Computed values

* MgCN2 (R-3m), Na substituting for Mg, 1 in 16: rev-vdW-DF2 calculated width of the largest electronic gap close to E_F 3.758 eV, calculated energy of the lowest unoccupied state relative to the highest occupied state 0.000 eV
* Co4As3PS4 (Cm): r2SCAN mean interatomic distance between phosphorus and its 4 nearest neighbouring atoms 2.243 angstrom, mean interatomic distance between arsenic and its 4 nearest neighbouring atoms 2.310 angstrom
* Cs₂InCrBr₆ (Fm-3m, #225), neutral bromine vacancy, 30 atoms/cell: r2SCAN (remark: not the ground state) total spin moment per cell 10 Bohr magnetons, maximum spin magnetic moment on a single atom 3.663 Bohr magnetons
* manganese aluminum (MnAl) (Pm-3m, #221), tungsten atom occupying an aluminum lattice site, dopant: W, 6.25%: PBEsol+DMFT max. long-lived d moment (PM state) 2.595 Bohr magnetons, maximum instantaneous local moment of a d shell 2.981 Bohr magnetons